First-principles data

When gaseous GeHCl⁻ (doublet, anion of: chlorogermylene) is calculated with ωB97X-D3(BJ), the Ge–H distance is 1.613 Å, the Ge–Cl distance is 2.346 Å and the θ_Cl-Ge-H is 93 deg.
When the fifth transition state in the aqueous oxidation of the Ge-H bond of GeF3-H by HO2⁻ (3 further explicit waters, etchant at 1 mol/L, multistep oxidation; at this point: H-O forms, Ge-H breaks and O-O breaks) is calculated with B3LYP-D4/C-PCM, the length of the Ge–H bond to the leaving group is 1.625 Å and the magnitude of the imaginary wavenumber is 755 cm-1.
We ran B3LYP-D4/C-PCM on the first transition state in the aqueous oxidation of the Ge-H bond of Ge(OH)3-H by H2O2 (3 further explicit waters, etchant at 1 mol/L, multistep oxidation; at this point: Ge-O forms and 2 H transfers) and found that its length of the Ge–H bond to the leaving group is 1.534 Å, its magnitude of the imaginary wavenumber is 607 cm-1, its germanium–oxygen separation along the forming bond is 2.072 Å and its angle between the forming bond and the leaving-group bond is 81 deg.
When gaseous GeHMe (name: hydrido(methyl)germanium) is calculated with ωB97X-D3(BJ), the center–ligand internuclear distance R(Ge–H) is 1.594 Å, the Ge–C distance is 1.985 Å and the θ_C-Ge-H is 94 deg.